Simulation summary

r²SCAN predicts that the neutral cobalt vacancy (site 3 of 3) in Co9WNb2 (No. 160) (36-atom simulation cell) has an electronic DOS in a window of about ±0.4 eV centered on the Fermi energy of 0.853 states/eV per atom.
PET-OMat-S (machine-learned potential) predicts that MnTiSb (No. 194) has a mean atomic volume of 16.9 Å³ per atom.
r²SCAN gives a RbCs2AsF6(1 1 0) slab (No. 225) (slab thickness = 6.6 Å) an electron affinity (EA) of 0.61 eV.
PBEsol predicts that manganese at the titanium position in Ir3TiCa2 (No. 194) (1 in every 6 substituted) has an electronic DOS in a window of about ±0.4 eV centered on the Fermi energy of 0.721 states/eV per atom, an electron spin polarization in an energy window around EF of -0.52 %, a net spin magnetisation per cell of 2.638 μ_B and a highest spin moment of any atom of 2.848 μ_B.
HSE06 gives La4Ba (No. 139) an electronic DOS in a window of about ±0.4 eV centered on the Fermi energy of 1.253 states/eV per atom.
r²SCAN predicts that ZrNb4Mn5 (P4/mmm) has an electronic DOS in a window of about ±0.2 eV centered on the Fermi energy of 0.396 states/eV per atom, a VRH shear modulus G of 99.07 GPa, a VRH Young's modulus of 257.5 GPa, an elastic constant C11 of 431.3 GPa, an elastic constant C12 of 106.8 GPa and an elastic constant C13 of 107.6 GPa.
PBEsol predicts that rhodium at the tantalum position in cubic perovskite TaKO3 (1 in every 8 substituted) has a computed largest energy gap near the Fermi level of 1.225 eV and a computed energy of the lowest unoccupied state relative to the highest occupied state of 0.000 eV. As measured, undoped TaKO3 (cubic perovskite, Pm-3m) has a band gap of 3.62 eV (286 K, second of two analyses of same data, Faraday effect).
r²SCAN predicts that fluorine at the oxygen position (site 4 of 4) in Sn2TaBa3O9 (No. 123) (1 in every 18 substituted) has an electronic DOS in a window of about ±0.4 eV centered on the Fermi energy of 0.120 states/eV per atom.
r²SCAN predicts that a NbRbS3(0 1 0) slab (No. 36) (slab thickness = 12.1 Å) has an electron affinity (EA) of 4.68 eV.
HISS gives OsCs2O2Cl4 (No. 139) an electron band mass of 4.82 m0.
r²SCAN predicts that Al2GaNiRh2Ti3 (No. 38) (remark: doubtful: the average over energy may be far from the value at the Fermi level itself, and can even change the other way) has an electronic DOS in a window of about ±0.4 eV centered on the Fermi energy of 0.456 states/eV per atom.
HSE06 gives the (11-20) surface of ZnGaAsS (R3m) (9.8 Å film) a surface energy per unit area of 0.54 J/m2.
rVV10 gives B2 InPd a mean atomic volume of 18.5 Å³ per atom.
r²SCAN gives CuPtLa3 (No. 12) an electronic DOS in a window of about ±0.2 eV centered on the Fermi energy of 0.918 states/eV per atom.
r²SCAN gives a sheet of Bi2O2BrI (P4mm) (1 layer) (remark: doubtful) an ionisation energy of 6.73 eV.
r²SCAN predicts that the neutral nickel vacancy in Al4Ni2Mn (No. 166) (28-atom simulation cell) has an electronic DOS in a window of about ±0.4 eV centered on the Fermi energy of 0.393 states/eV per atom, an electron spin polarization in an energy window around EF of -18.34 %, a net spin magnetisation per cell of 12.43 μ_B and a highest spin moment of any atom of 3.379 μ_B.
TASK predicts that the neutral manganese vacancy (next to 4 Br and 2 S) in BiMnS2Br (No. 12) (30-atom simulation cell) (remark: not the ground state) has a net spin magnetisation per cell of 23 μ_B and a highest spin moment of any atom of 4.503 μ_B.
MACE-MPA-0 (machine-learned potential) gives the neutral gold vacancy (site 1 of 2) in AuAsS4 (No. 2) (36-atom supercell, elemental reference states) (remark: doubtful: it includes the strain energy of another functional's geometry) an energy of formation of 0.43 eV.
PBEsol predicts that neutral oxygen at an interstitial site in Sn2Zn2La3 (No. 71) (35-atom simulation cell) has an electronic DOS in a window of about ±0.4 eV centered on the Fermi energy of 0.808 states/eV per atom.
HSE06 gives Na substituting for Nb in A15 Nb3Ge (Pm-3n) (1 in 24) (remark: doubtful: it includes the strain energy of another functional's geometry) a substitution energy E_sub of 2.28 eV.
PBEsol gives the (001) surface of TaO2 (P21/c) (5.1 Å film) an ionisation energy of 4.71 eV.
vdW-DF-cx predicts that the neutral aluminum vacancy (next to 3 Ni and 3 Pt) in Al6CuNiPt2 (No. 156) (30-atom supercell, elemental reference states) (remark: doubtful: it includes the strain energy of another functional's geometry) has an energy of formation of 2.67 eV.
r²SCAN predicts that a Cu2CoRuTi4(1 1 0) slab (No. 99) (slab thickness = 8.6 Å) (remark: doubtful) has a work function of 4.35 eV.
HSE06 predicts that TiNaK2OF5 (No. 107) has a computed bandgap of 6.28 eV.